Computed values

Ru (P63/mmc), Cu-C pair (Cu on Ru's site and interstitial C), 96-site supercell by r2SCAN meta-GGA → Cu–C distance in the lowest-energy configuration found 1.96 Å